Simulation summary

T-phase (P42/nmc) Hf₀.₅Zr₀.₅O₂ (100) film with 8 layers of metal ions and vacuum on both sides, hkl for a, b, c = 3.6, 3.6, 5.2 Å, Hf and Zr on alternating planes, 1 units of 3 O exchanged for 2 N on each face, per 37 Å² cell
functional: r2SCAN+rVV10
remark: not checked against measurements; it may have no barrier to the lower form; only metastable
σ_surf along the 5.18 Å cell vector (tension-positive convention): -2.12 N/m
surface stress in the in-plane direction orthogonal to the 5.18 Å edge of the surface cell (positive values tensile): 4.31 N/m
magnitude of the surface shear stress along the 5.18 Å cell edge: 0.20 N/m